Crystal, Space group, Functional, Magnetic moment [μB per atom]
Si6O11S2, C2, HSEsol, 0.00